Computed values

Crystal; Space group; System; Functional; Remark; Result
rhombohedral Li2ScTaIr4; R-3m, No. 166; -; MACE-MPA-0 (machine-learned potential); -; lowest optical phonon frequency at Γ (imaginary shown as negative) 73.66 1/cm
orthorhombic MgMnSeTe; Pmm2, No. 25; -; DFT-r2SCAN; not the ground state; net magnetic moment μ 1.2 μB per atom
TiNbV2N4; P3m1; -; PET-OMat-S (machine-learned potential); -; atomic volume 11 Å³/atom
zinc-blende CuCl; -; (110) in-plane biaxial strain of +1.5%, no out-of-plane cell relaxation; DFT-PBE; -; "total energy per atom referenced to zero strain 2.432 meV per atom; mean in-plane stress σ∥ (positive = tensile) 1.515 GPa"
cubic Al4SbAs3; P-43m, No. 215; -; PBEsol+D3(BJ); -; "lowest optical phonon frequency at Γ (imaginary shown as negative) 73.48 1/cm; optical anisotropy Δn (ne − no) 0.000"
orthorhombic W2MoS9; Cmmm, No. 65; -; PET-OMAD-S (machine-learned potential); -; "GH 34.83 GPa; E_VRH 90.31 GPa"
TaMo2CrN4; P3m1; -; MACE-MPA-0 (machine-learned potential); -; atomic volume 10 Å³/atom
HgZn3Se4; Cm; -; Stillinger-Weber (force field); -; atomic volume 24 Å³/atom